Simulation summary

Formula; Symmetry; System; Method; Remark; Result
Ga2AlP2N; P3m1; -1% biaxial strain in the (11-20) plane; r²SCAN+D3(BJ); -; "E(ε) − E(0) 2.415 meV/atom; average in-plane stress (σxx + σyy)/2 (tensile > 0) -2.287 GPa"
CdInAlO₄; R3m, No. 160; uniaxial strain ∥ [0001]: -1%; DFT-PBEsol; -; "E(ε) − E(0) 0.734 meV/atom; σ_uniaxial (tensile > 0) -1.920 GPa"
TaWCo6; P4/mmm; +0.8% biaxial strain in the (001) plane; EAM (force field); -; "E(ε) − E(0) 0.231 meV/atom; average in-plane stress (σxx + σyy)/2 (tensile > 0) 0.409 GPa"
Sb₄OSe₄Te; Cm, No. 8; -0.5% equibiaxial strain in (100); PBE+D3(BJ); -; "E(ε) − E(0) 0.348 meV/atom; average in-plane stress (σxx + σyy)/2 (tensile > 0) -0.409 GPa"
HfZrO₄; P4̄m2, No. 115; +3% [110] uniaxial strain, lateral dimensions fixed; vdW-DF2; -; "E(ε) − E(0) 13.23 meV/atom; σ_uniaxial (tensile > 0) 11.42 GPa"
ZrSnSi₂O₈; Immm, No. 71; (001) biaxial strain, ε∥ = -4.5%, ε⊥ = 0; CHGNet 0.3.0 (machine-learned potential); -; "E(ε) − E(0) 97.27 meV/atom; average in-plane stress (σxx + σyy)/2 (tensile > 0) -36.63 GPa"
Ba2ZrTiO6; P4/mmm; +1.6% uniaxial strain along [001]; MACE-MPA-0 (machine-learned potential); -; "E(ε) − E(0) 2.575 meV/atom; σ_uniaxial (tensile > 0) 3.523 GPa"
Si₅Ge₂Sn₃; R3m, No. 160; (0001) biaxial strain, ε∥ = -4.5%, ε⊥ = 0; PET-OMAD-S (machine-learned potential); -; "E(ε) − E(0) 47.46 meV/atom; average in-plane stress (σxx + σyy)/2 (tensile > 0) -7.607 GPa"
La₂SSe₂; P6̄m2, No. 187; -2.4% equibiaxial strain in (101̄0); DFT-PBE; -; "E(ε) − E(0) 8.717 meV/atom; average in-plane stress (σxx + σyy)/2 (tensile > 0) -1.666 GPa"
MnFeCo₂; P2/m, No. 10; +2.4% equibiaxial strain in (010); MEAM (force field); -; "E(ε) − E(0) 12.53 meV/atom; average in-plane stress (σxx + σyy)/2 (tensile > 0) 6.999 GPa"
In₂Ga₂SbBi₃; Pm, No. 6; -1.2% equibiaxial strain in (001); DFT-PBEsol; -; "E(ε) − E(0) 0.310 meV/atom; average in-plane stress (σxx + σyy)/2 (tensile > 0) -0.191 GPa"
NaLiSb₂Se₄; Pmm2, No. 25; +2% [001] uniaxial strain, lateral dimensions fixed; DFT-r2SCAN; -; "E(ε) − E(0) 1.117 meV/atom; σ_uniaxial (tensile > 0) 0.689 GPa"
InAlO₃; R32, No. 155; uniaxial strain ∥ [11̄00]: +2.25%; DFT (LDA); -; "E(ε) − E(0) 4.253 meV/atom; σ_uniaxial (tensile > 0) 5.790 GPa"
LaYO₃; P3m1, No. 156; -1.5% equibiaxial strain in (101̄0); DFT (LDA); -; "E(ε) − E(0) 2.449 meV/atom; average in-plane stress (σxx + σyy)/2 (tensile > 0) -1.841 GPa"
Pt₂SnSi; Pmn2₁, No. 31; -2% equibiaxial strain in (001); DFT-r2SCAN; doubtful; E(ε) − E(0) 10.75 meV/atom
SnSi₃C₄; P3m1, No. 156; +1.5% equibiaxial strain in (0001); PET-OMAD-S (machine-learned potential); -; "E(ε) − E(0) 7.452 meV/atom; average in-plane stress (σxx + σyy)/2 (tensile > 0) 6.614 GPa"